PBE predicts that Ni5AgIn6 (Pmmm) has a volume of 18.5 Å³/atom.

PBE gives MgScAlO4 (R3m) (under uniaxial strain of +1.6% in the [11-20] direction) a volume of 11.2 Å³/atom.